Simulation summary

OFR2 run on CoUBa2O6 [Fm-3m] finished: net magnetic moment = 0.1 μB per atom
rVV10 run on Pd4Se2Te5S [P1] finished: formation energy = -0.2 eV per atom
HSE run on Lu3AlO6 [R-3], neutral Al-on-Lu antisite, 40-atom cell, from the pure elements (remark: doubtful: it includes the strain energy of another functional's geometry) finished: formation energy = 2.8 eV
r²SCAN run on HgSnS2 [P-3m1], Ge substituting for Sn, 1/9 substitution finished: lattice constant a = 3.632 Å, lattice constant c = 9.206 Å, mean distance from the doped site to its 6 nearest neighbours = 2.451 Å, change in volume per atom = -1.559 %
HSE run on Pd2Se3, neutral Pd vacancy defect in a sheet, 20-atom supercell (remark: doubtful) finished: net spin moment of the cell = 0.500 μB, largest spin moment on one atom = 0.117 μB
r²SCAN+rVV10 run on Ni4Mg3P4 [C2/m], neutral Mg vacancy defect (6-fold site), 33-site supercell, all Δμ = 0 relative to the elemental phases finished: formation energy = 1.4 eV
r²SCAN run on Ca3Ag3As2Sb [P31m], neutral Ag-on-As antisite, 27-atom cell finished: mean outward shift of the defect site's first shell of neighbours = 0.028 Å, largest shift of a host atom = 0.061 Å
MACE-MPA-0 (machine-learned potential) run on In2Ca2Sr2N (1 1 0) [I41/amd], 5.5 Å thick film finished: surface energy = 0.7 J/m²
r²SCAN+D3(BJ) run on K5AuCl4 [C2/m], Sr substituting for K (next to 6 Cl), 1 in 25 (remark: doubtful) finished: net spin moment of the cell = 0.497 μB, largest spin moment on one atom = 0.018 μB
HSE run on Zn4Cd2S5Se [Cm] finished: calculated widest gap near the Fermi level = 2.286 eV, calculated gap between filled and empty levels = 2.286 eV
r²SCAN run on Bi2Sr3 (11-20) [P-3m1], 11.2 Å thick film finished: ionization potential = 3.4 eV
GGA-PBEsol run on Sn6CuNi [R-3] finished: lattice constant a = 6.188 Å, lattice constant c = 16.26 Å, density = 7.711 g/cm³, mean distance to the nearest neighbour = 2.531 Å, shortest distance between two atoms = 2.519 Å
GGA-PBEsol run on PtCoLa2Ge4 (1 1 0) [Amm2], 7.6 Å thick film finished: surface energy = 1.3 J/m²
DD-r²SCANH run on chalcopyrite MgGeP2, Mo substituting for Ge, 1/10 substitution (remark: doubtful) finished: calculated widest gap near the Fermi level = 1.039 eV [experiment: undoped MgGeP2 (sphalerite, F-43m): band gap 2.0 eV]
HSE run on Al2NP [Pmn21], neutral P-on-Al antisite (4-fold site), 32-atom supercell finished: calculated widest gap near the Fermi level = 1.497 eV, calculated gap between filled and empty levels = 1.497 eV
r²SCAN run on InWTi2 [P4/mmm], neutral Ti vacancy defect, 32-atom supercell finished: mean outward shift of the defect site's first shell of neighbours = -0.040 Å, largest shift of a host atom = 0.121 Å
r²SCAN+D3(BJ) run on Pt2Sn3S10 [C2/m], 2D sheet, 1-layer slab finished: formation energy = -0.5 eV per atom
HISS run on GaHf4GeC2 (11-20) [P-6m2], 8.2 Å thick film (remark: doubtful: it includes the strain energy of another functional's geometry) finished: surface energy = 2.5 J/m²
SevenNet-0 (machine-learned potential) run on Mn2Fe4GeGa [Amm2] finished: formation energy = -0.1 eV per atom
PET-OMAD-S (machine-learned potential) run on CsHS (1 0 1) [I4/m], 6.0 Å thick film finished: surface energy = 0.1 J/m²
r²SCAN run on In3S4 [P-1] finished: density of states within about 0.4 eV of the Fermi level = 0.185 states/eV per atom
r²SCAN+SOC run on AlIrRuTi (1 1 0) [F-43m], 8.5 Å thick film finished: work function = 4.6 eV
GGA-PBEsol run on SnPtSc [P-62m] finished: density of states within about 0.4 eV of the Fermi level = 0.337 states/eV per atom
HSE run on CsI4 [P21/c] finished: calculated smallest direct gap = 2.690 eV
PET-OMAD-S (machine-learned potential) run on Ti2WC2Si [P3m1], neutral Si vacancy defect (next to 3 Ti and 3 W), 48-site supercell, all Δμ = 0 relative to the elemental phases finished: formation energy = 2.0 eV
LDA run on InZnHf2, film, in (110) orientation,, thickness of about 8 Å, with substitution of the outermost In by Al finished: density of states within about 0.2 eV of the Fermi level = 0.888 states/eV per atom
r²SCAN run on Pt2NiFe2V [I4mm] (remark: doubtful: it includes the strain energy of another functional's geometry) finished: formation energy = -0.3 eV per atom
r²SCAN+D3(BJ)-ATM run on Rh2Sb [Pnma] finished: density of states within about 0.4 eV of the Fermi level = 0.624 states/eV per atom
r²SCAN+rVV10 run on Mg3Rh2NiIn3 [P-62m], (10-10) surface, 19.6 Å film finished: work function = 4.2 eV
rVV10 run on 4Ha-TaSe2, Mg substituting for Ta (site 3 of 3), 1/16 substitution finished: substitution energy = 1.1 eV
TASK run on Ga8As7Sb [Pm], Fe substituting for Ga (site 3 of 8), 1/16 substitution finished: net spin moment of the cell = 5 μB, largest spin moment on one atom = 3.687 μB
r²SCAN+SOC run on GaPt4Ca2Si3 [P-4m2], neutral Si vacancy defect (4-fold site), 40-atom supercell finished: density of states within about 0.4 eV of the Fermi level = 0.476 states/eV per atom